First-principles data

* NH2/NH-terminated β-Si3N4(10-10) (4.5 NH2/nm², 4.5 NH/nm²), etch step (*N)3Si(OH) + H2O(g) → (*N)2Si(OH)2 + *NH (H2O breaking the Si-N back bond, with a neighbouring group of the surface as the proton's relay), 1.32 nm² cell: HSE06-D3(BJ)//r²SCAN+rVV10 with a ωB97M-V cluster correction (remark: r2SCAN+rVV10 missed its lab check on barriers) activation barrier (from the adsorbed state) 2.97 eV, transition-state energy (relative to the separated reactants) 2.38 eV, reverse barrier 2.55 eV
* a-GeSe2, reaction Ge-Se + H2S → Ge-SH + H-Se of one molecule with one Ge-Se bond, at one 2.44 Å bond picked for a low transition state, with the attacked Ge bonded to 2 Se, and the leaving Se to 2 Ge at an angle of 94° to the bond, with the molecule beside it, before it reacts: r²SCAN+rVV10 (remark: a learned potential made the glass) Bader charge of the attacked Ge 0.71 e, Bader charge of the leaving Se -0.54 e, Bader charge of the molecule's S 0.04 e, Bader charge of the transferred H -0.02 e
* Si-O bond breaking by H2O in the water-solvated Si(OSiH3)(OH)2-OH cluster model of SiO2, 3 further explicit waters, in pure water, associative path: ωB97M-V/SMD//B3LYP-D4 (remark: this method missed its lab check) Gibbs energy barrier at 25 °C (largest rise from the reactants or any minimum reached first) 84.8 kJ/mol, log10 of the Eyring rate per bond in s⁻¹ (25 °C, in pure water) -2.1
* oxidative addition IrH(PF3)3(g) + H2O(g) → IrH2(OH)(PF3)3(g): transition-state theory with Eckart tunneling on r²SCAN-D4//ωB97X-D3(BJ) (remark: the same calculation in ωB97M-V missed its lab check on rates; may be far slower at low pressure) log10 of the rate constant in cm³ molecule⁻¹ s⁻¹ (100 °C, high-pressure limit) -24.9, log10 of the rate constant in cm³ molecule⁻¹ s⁻¹ (200 °C, high-pressure limit) -22.6, log10 of the rate constant in cm³ molecule⁻¹ s⁻¹ (300 °C, high-pressure limit) -21.1, log10 of the rate constant in cm³ molecule⁻¹ s⁻¹ (400 °C, high-pressure limit) -20.0